Simulation summary

crystal; system; functional; remark; zero-point correction to the activation energy of diffusion [eV]
added fluorine atom in amorphous TiN; averaged over the simulated samples; r2SCAN; "not checked against measurements; the glass itself settled at a site, which makes this unsure; a most stable site has a host atom moved to another place, and a lower one may have been missed; a cell of the glass isn't fully settled; the settled glass's own saddles weren't calculated, which makes the barrier unsure; a learned potential made the glass"; 0.01
added chlorine atom in amorphous W64B20N16; averaged over the simulated samples; r2SCAN; "not checked against measurements; a most stable site has a host atom moved to another place, and a lower one may have been missed; an unconverged hop may be higher; leaves out a cell with no converged saddle; a learned potential made the glass"; 0.00